When chalcopyrite magnesium silicon arsenide (under biaxial strain of -1.5% in the (100) plane) is calculated with r²SCAN, the median energy of the optical transitions is 4.583 eV, the energy relative to the unstrained cell is 3.390 meV/atom and the mean in-plane stress, positive in tension is -1.558 GPa. When triclinic copper aluminum disulfide (P1, No. 1) is calculated with PBEsol, the median energy of the optical transitions is 5.612 eV and the energy relative to the I-42d order is 53.00 meV/atom. We ran r²SCAN on rhombohedral La2PbZrO6 (R3, No. 146) and found that its median energy of the optical transitions is 7.377 eV. When KCN (Cc) is calculated with PBEsol, the median energy of the optical transitions is 9.657 eV. When orthorhombic Ga4Al4P5As3 (Pmm2, No. 25) (at a pressure of 2 GPa) is calculated with PBEsol, the median energy of the optical transitions is 4.360 eV. When cubic FrKGaAgCl6 (F-43m, No. 216) (constrained to the FrKScAgCl6 lattice) is calculated with TM, the median energy of the optical transitions is 8.331 eV. We ran r²SCAN on monoclinic ZnPbHg6Se8 (Pm, No. 6) and found that its median energy of the optical transitions is 3.489 eV. When orthorhombic TlNbF8 (Amm2, No. 38) is calculated with PBEsol, the median energy of the optical transitions is 7.311 eV. We ran rMS-RPBEl on tetragonal strontium stannate (I4/mcm, No. 140) and found that its median energy of the optical transitions is 9.106 eV. We ran PBEsol on cubic Rb3CoH6 (Fm-3m, No. 225) (under biaxial strain of +2.4% in the (111) plane) and found that its median energy of the optical transitions is 5.989 eV, its energy relative to the unstrained cell is 2.170 meV/atom and its mean in-plane stress, positive in tension is 1.088 GPa. When orthorhombic SbNO2F6 (Cmmm, No. 65) (at a pressure of 2 GPa) is calculated with rev-vdW-DF2, the median energy of the optical transitions is 9.313 eV. We ran PBEsol on orthorhombic GaAlO3 (Pnma, No. 62) and found that its median energy of the optical transitions is 10.16 eV. We ran TASK on W3MoO12 (I4mm) (+2.4% uniaxial strain along [100], other dimensions held) and found that its median energy of the optical transitions is 5.245 eV. We ran PBEsol on orthorhombic Ag2AsOF5 (Imm2, No. 44) (under biaxial strain of -2% in the (001) plane) and found that its median energy of the optical transitions is 9.154 eV, its energy relative to the unstrained cell is 3.719 meV/atom and its mean in-plane stress, positive in tension is -1.481 GPa. We ran G0W0+BSE on tetragonal Pb2ZrSnO6 (P4/mmm, No. 123) and found that its median energy of the optical transitions is 5.650 eV. We ran r²SCAN+rVV10 on trigonal SrPbZn2O2S2 (P3m1, No. 156) (+2.4% uniaxial deformation along [11-20]) and found that its median energy of the optical transitions is 6.196 eV, its energy relative to the unstrained cell is 2.785 meV/atom and its uniaxial stress, positive in tension is 1.926 GPa. We ran MS2 on monoclinic Cd2Bi2O7 (C2/m, No. 12) and found that its median energy of the optical transitions is 2.698 eV. We ran SCAN+rVV10 on orthorhombic LaLu2TaO7 (Cmcm, No. 63) (under biaxial strain of +1.5% in the (001) plane) and found that its median energy of the optical transitions is 8.938 eV. We ran PBEsol on LiNbO3-type zinc metagermanate (-2.4% (11-20) biaxial strain, out-of-plane dimension fixed) and found that its median energy of the optical transitions is 9.610 eV, its energy relative to the unstrained cell is 18.55 meV/atom and its mean in-plane stress, positive in tension is -13.29 GPa. When AgH2OCl (Pmma) (-2% biaxial strain in the (001) plane) is calculated with PBEsol, the median energy of the optical transitions is 8.230 eV, the energy relative to the unstrained cell is 1.300 meV/atom and the mean in-plane stress, positive in tension is -0.672 GPa. We ran r²SCAN on cubic Zr4Au4AlGa3 (P-43m, No. 215) (uniaxially strained by +3% along [001], zero transverse strain) and found that its median energy of the optical transitions is 2.581 eV, its energy relative to the unstrained cell is 9.859 meV/atom and its uniaxial stress, positive in tension is 5.002 GPa. When orthorhombic silver gallium oxide (Pna2_1, No. 33) (+1% (100) biaxial strain, out-of-plane dimension fixed) is calculated with PBEsol, the median energy of the optical transitions is 3.816 eV, the energy relative to the unstrained cell is 2.059 meV/atom and the mean in-plane stress, positive in tension is 2.757 GPa. We ran PBEsol on kappa-alumina and found that its median energy of the optical transitions is 12.43 eV. We ran MGGAC on CaSnN2 (P4/nmm) (on the lattice of CaZrN2) and found that its median energy of the optical transitions is 6.417 eV.